Computed values

crystal & case & functional & remark & G(reactant complex) − G(separated reactants) at 25 °C [kJ/mol] & G_rel of the 1st TS (forming Si–O bond, 25 °C, zero at separated reactants) [kJ/mol] & Gibbs energy change from the separated reactants to the first intermediate (adduct) at 25 °C [kJ/mol] & free energy of the hydrogen-transfer transition state TS2 with respect to the isolated reactants at 25 °C [kJ/mol] & G(INT2, adduct) − G(separated reactants) at 25 °C [kJ/mol] & Gibbs energy of the third transition state relative to the separated reactants (Si-O forms, Si-Si breaks, O-O breaks and H transfer, 25 °C) [kJ/mol] \\
\hline
Si-Si oxidation step for Si in HCl/H2O2/H2O solution (cluster model: Si(OH)3-SiH3) & stepwise oxidation by 1 molar preassociated etchant with 3 added explicit waters & r2SCAN-D4/SMD//B3LYP-D4 & this method missed its lab check & 1.7 & 58.2 & 48.2 & 47.6 & 44.7 & 45.1 \\